formula, space group, system, functional, remark, result
monoclinic BaC₂, C2/c, "(010) surface, 9.4 Å thin film", DFT-r2SCAN, -, surface energy 0.68 J m⁻²
trigonal Pt₂Cu, P3m1, "neutral Pt_Cu (next to 3 Cu and 9 Pt), periodic cell with 36 atoms", DFT-r2SCAN, -, D(E) averaged from about 0.4 eV below to about 0.4 eV above EF 0.825 states/eV per atom
monoclinic BaSe₂O₅, C2/c, "neutral Cuᵢ, periodic cell with 32 atoms", vdW-DF-C09, -, total spin magnetic moment of the cell 1 μ_B; maximum site-projected spin moment 0.508 μ_B
hexagonal Mg₂RhSi, P6₃/mmc, "(101̄0) surface, 3.6 Å thin film", DFT-r2SCAN, -, mean distance to the closest neighbouring atom 2.398 Å; film thickness (nucleus to nucleus) 2.686 Å; shortest interatomic distance 2.179 Å
RbAg3Te2, P-3m1, "neutral Ag vacancy, 36-atom cell", DD-RSH-CAM, -, calculated max. energy gap near EF 1.998 eV; calculated gap between the highest occupied and lowest unoccupied levels 1.998 eV; total spin magnetic moment of the cell 1 μ_B; maximum site-projected spin moment 0.283 μ_B
tetragonal CaYPd₅Si₂, P4/mmm, "neutral V_Pd (12-fold site), periodic cell with 36 atoms", DFT-PBEsol, -, D(E) averaged from about 0.4 eV below to about 0.4 eV above EF 0.469 states/eV per atom
tetragonal ordered ZrIn₀.₅Al₀.₅, I4/mmm, "(100) surface, 6.5 Å thin film", DFT-r2SCAN, -, work function Φ 3.85 eV
monoclinic ordered CdS₀.₅Se₀.₅, Cm, "neutral S_Se (site 2 of 2), periodic cell with 32 atoms", DFT-HSE06, -, calculated max. energy gap near EF 1.785 eV; calculated gap between the highest occupied and lowest unoccupied levels 1.785 eV
orthorhombic CdSnSCl₂, Cmcm, "Se_Cl, 1 out of 12", DFT (LDA), "doubtful: the moment doesn't fit the electron count, so bands are partly filled on this k-mesh", total spin magnetic moment of the cell 0.848 μ_B; maximum site-projected spin moment 0.270 μ_B
tetragonal K₂MgSnTe₄, I4̄2m, "(100) surface, 17.1 Å thin film", revTPSS, -, ionization potential 5.57 eV
hexagonal KZnSb, P6̄m2, "(112̄0) surface, 4.5 Å thin film", DFT-r2SCAN, -, conduction band minimum below the vacuum level 2.23 eV
trigonal Ti₈Si₂C₃N₃, P3̄m1, -, HSEsol, -, D(E) averaged from about 0.4 eV below to about 0.4 eV above EF 0.229 states/eV per atom
monoclinic WTiO₄, P2₁, "(001) surface, 10.1 Å thin film", DFT-r2SCAN, -, ionization potential 6.16 eV
tetragonal CaLa₄N₄, I4/m, "(001) surface, 5.3 Å thin film", r2SCAN+SOC, doubtful, work function Φ 2.39 eV
cubic SrAgBi, F4̄3m, "(110) surface, 12.5 Å thin film", DFT (LDA), -, conduction band minimum below the vacuum level 3.79 eV
cubic RhAsS, P2₁3, "(001) surface, 8.6 Å thin film", DFT-r2SCAN, -, conduction band minimum below the vacuum level 4.86 eV
cubic Ti₆Ir₇Al₁₆, Fm3̄m, "Au_Ir (site 1 of 2), 1 out of 7", LAK, doubtful: it includes the strain energy of another functional's geometry, substitution energy 1.40 eV
monoclinic Hf₂Ta₂Se₂TeS₅, Cm, -, r2SCAN+rVV10, -, "calculated density 7.069 g/cm3; mean distance to the closest neighbouring atom 2.533 Å; lattice parameter a 12.33 Å; b-axis length 7.084 Å; unit-cell parameter c 8.670 Å; ∠(a, c) of the conventional cell 133.7 degrees"
tetragonal Co₈Ga, I4/mmm, -, MS-PBEl, -, D(E) averaged from about 0.4 eV below to about 0.4 eV above EF 0.630 states/eV per atom; spin polarisation of the electronic states near the Fermi level -45.66 %; maximum site-projected spin moment 1.670 μ_B
orthorhombic Y₂GeAs, Cmcm, "(010) surface, 11.1 Å thin film", mBEEF, -, D(E) averaged from about 0.2 eV below to about 0.2 eV above EF 0.384 states/eV per atom
tetragonal Mg₄IrZn, I4/m, "Au_Ir, 1 out of 10", optB88-vdW, doubtful: it includes the strain energy of another functional's geometry, substitution energy -0.27 eV
trigonal RaCd₂As₂, P3̄m1, -, TM, doubtful: it includes the strain energy of another functional's geometry, formation enthalpy -0.57 eV/atom
monoclinic TaMo₂Si₆, C2/m, -, DFT-r2SCAN, -, volume 13.8 Å³/atom
monoclinic Sr₂Ru₃O₈, C2/m, "(110) surface, 10.8 Å thin film", DFT-r2SCAN, -, ionization potential 3.81 eV
Hf₃Nb₂C₃N₂, -, "(110) thin film, thickness ≈ 9 Å, indices referred to the ordered cell, Si substituted for the outermost C", DFT-r2SCAN, -, D(E) averaged from about 0.2 eV below to about 0.2 eV above EF 0.410 states/eV per atom
trigonal MgCdZn₂Se₄, P3m1, "In_Zn (site 1 of 2), 1 out of 8", DFT (LDA), "doubtful: the moment doesn't fit the electron count, so bands are partly filled on this k-mesh", total spin magnetic moment of the cell 0.555 μ_B; maximum site-projected spin moment 0.121 μ_B
trigonal CoAg₂Cu₃, P3̄m1, -, PET-OMat-S (machine-learned potential), -, C44 31.63 GPa; νH 0.362; longitudinal wave velocity of the polycrystalline aggregate 4.338 km/s; polycrystalline shear wave velocity 2.014 km/s; ΘD (elastic) 281.5 K
beta-Sr₂SiO₄, P2₁/c, "S_O (site 3 of 4), 1 out of 16", SCAN0, -, calculated max. energy gap near EF 6.806 eV; calculated gap between the highest occupied and lowest unoccupied levels 6.806 eV
tetragonal CaNi₄Sb₂, P4₂/mnm, -, DFT-HSE06, -, calculated bandgap 0.00 eV
La2Ni3AuAs4, P-4m2, "neutral Au vacancy, 40-atom cell", DFT-PBEsol, -, D(E) averaged from about 0.4 eV below to about 0.4 eV above EF 0.444 states/eV per atom
tetragonal AgCuInGaSe₄, I4̄, "Pb_Cu, 1 out of 4", DFT-r2SCAN, -, substitution energy 1.26 eV
triclinic K₆CuSi₂O₈, P1̄, "S_O (site 3 of 4), with 4.17% sulfur", DFT-PBEsol, -, calculated gap between the highest occupied and lowest unoccupied levels 0.511 eV